Simulation summary

rev-vdW-DF2 run on CHOH adsorbed on Mo(110) already carrying 2.7 N(CH3)2 adsorbates per square nanometre, periodic surface cell of 1.12 square nanometres finished: shortest C-Mo distance (adsorbate C, surface Mo) = 2.10 angstrom, shortest H-Mo distance (adsorbate H, surface Mo) = 2.06 angstrom, shortest O-Mo distance (adsorbate O, surface Mo) = 2.31 angstrom, length of the C–H bond in the adsorbed state = 1.16 angstrom, length of the C–O bond in the adsorbed state = 1.46 angstrom, length of the O–H bond in the adsorbed state = 0.98 angstrom